DFT results

According to r2SCAN shifted to the HSE06 gap, Pb2CuPaS5 (Cmc21) has a n_a(589 nm) of 3.44, a refractive index n_b at 589 nm of 3.35 and a n_c(589 nm) of 3.05.
At the r2SCAN shifted to the HSE06 gap + SOC level, CsBaPaO4 (I4mm) shows a refractive index for 589 nm light polarised normal to the c axis of 1.89 and a n_c(589 nm) of 1.97.
According to r2SCAN+rVV10 shifted to the HSE06 gap, C7H11ClN2OS (C2) has a refractive index n for 589 nm light polarised almost normal to the a–b plane of 1.59, a refractive index n_b at 589 nm of 1.78 and a principal refractive index at 589 nm (7° from a) of 1.83.
At the r2SCAN+U+rVV10 shifted to the HSE06 gap level, MnFe2I8 (C2/m) shows a refractive index n_b at 589 nm of 2.55, a principal refractive index at 589 nm (32° from a) of 2.96 and a 589 nm refractive index for polarization 30° off the c-axis of 3.02.
According to r2SCAN shifted to the HSE06 gap + SOC, Cd2At3Br (Pmm2) has a n_a(589 nm) of 2.37, a refractive index n_b at 589 nm of 2.64 and a n_c(589 nm) of 2.63.
At the r2SCAN shifted to the HSE06 gap level, Sr6Al7O16F (I-42d) shows a refractive index for 589 nm light polarised normal to the c axis of 1.62 and a n_c(589 nm) of 1.61.
At the r2SCAN+rVV10 shifted to the HSE06 gap level, Bi2Te2S (P21/m) shows a n_a(589 nm) of 3.19, a refractive index n_b at 589 nm of 4.63 and a refractive index at 589 nm normal to the ab plane of 5.25.
At the r2SCAN+rVV10 shifted to the HSE06 gap level, C16H14MnN8 (P21/c) shows a principal refractive index at 589 nm (15° from a) of 1.64, a refractive index n_b at 589 nm of 1.72 and a 589 nm refractive index for polarization 29° off the c-axis of 1.82.
At the r2SCAN+U shifted to the HSE06 gap level, TlFe(PO4)2 (I-4m2) shows a refractive index for 589 nm light polarised normal to the c axis of 1.98 and a n_c(589 nm) of 2.11.
According to r2SCAN+U+rVV10 shifted to the HSE06 gap, CrI2 (C2/m) has a 589 nm refractive index for polarization 18° off the c-axis of 2.12, a principal refractive index at 589 nm (44° from a) of 2.31 and a refractive index n_b at 589 nm of 2.37.
At the r2SCAN+rVV10 shifted to the HSE06 gap level, Ca2YAgSe4 (P2/m) shows a principal refractive index at 589 nm (51° from a) of 2.62, a refractive index n_b at 589 nm of 2.65 and a 589 nm refractive index for polarization 32° off the c-axis of 2.68.
At the r2SCAN+rVV10 shifted to the HSE06 gap level, CsK2Sr2Cl7 (C2/m) shows a 589 nm refractive index for polarization 34° off the c-axis of 1.58, a refractive index n_b at 589 nm of 1.58 and a principal refractive index at 589 nm (49° from a) of 1.59.
According to r2SCAN shifted to the HSE06 gap, RbNa2NpO5 (Immm) has a n_a(589 nm) of 1.91, a refractive index n_b at 589 nm of 1.94 and a n_c(589 nm) of 1.95.
According to r2SCAN+rVV10 shifted to the HSE06 gap, K3Er2BiTe6 (C2/m) has a refractive index at 589 nm normal to the ab plane of 2.80, a refractive index n_b at 589 nm of 3.17 and a n_a(589 nm) of 3.17.
At the r2SCAN+rVV10 shifted to the HSE06 gap level, Ba3LaLuS6 (R-3c) shows a refractive index for 589 nm light polarised normal to the c axis of 2.37 and a n_c(589 nm) of 2.50.
According to r2SCAN+rVV10 shifted to the HSE06 gap, C24H22CuN4O4 (P-1) has a refractive index at 589 nm in a direction 17° from the b axis of 1.51, a principal refractive index at 589 nm (36° from a) of 1.88 and a 589 nm refractive index for polarization 37° off the c-axis of 2.01.
According to r2SCAN shifted to the HSE06 gap, Li4SnS4 (Pnma) has a n_a(589 nm) of 2.13, a refractive index n_b at 589 nm of 2.17 and a n_c(589 nm) of 2.23.
At the r2SCAN shifted to the HSE06 gap level, ZrNF (P21/c) shows a RI (589 nm, ⊥ bc plane) of 2.04, a n_c(589 nm) of 2.56 and a refractive index n_b at 589 nm of 2.58.
At the r2SCAN shifted to the HSE06 gap + SOC level, CsTl2CaCl5 (Immm) shows a n_a(589 nm) of 1.84, a refractive index n_b at 589 nm of 1.84 and a n_c(589 nm) of 1.90.
According to r2SCAN+rVV10 shifted to the HSE06 gap, Cs2Pb2ICl5 (Amm2) has a n_a(589 nm) of 2.04, a refractive index n_b at 589 nm of 2.22 and a n_c(589 nm) of 1.99.
At the r2SCAN shifted to the HSE06 gap level, Gd3Al4AmO12 (Pm) shows a refractive index n_b at 589 nm of 1.93, a 589 nm refractive index for polarization 3° off the c-axis of 1.95 and a n (λ = 589 nm, E nearly ⊥ bc) of 1.97.
At the r2SCAN+rVV10 shifted to the HSE06 gap level, C18H12N4O4 (P-1) shows a n (λ = 589 nm, E nearly ⊥ bc) of 1.54, a refractive index at 589 nm in a direction 25° from the b axis of 1.94 and a 589 nm refractive index for polarization 14° off the c-axis of 2.25.
At the r2SCAN shifted to the HSE06 gap level, CaAg2NpS4 (I-4m2) shows a refractive index for 589 nm light polarised normal to the c axis of 2.75 and a n_c(589 nm) of 2.76.
At the r2SCAN shifted to the HSE06 gap level, MgPtCm2O6 (P21/c) shows a 589 nm refractive index for polarization 54° off the c-axis of 2.28, a principal refractive index at 589 nm (19° from a) of 2.31 and a refractive index n_b at 589 nm of 2.32.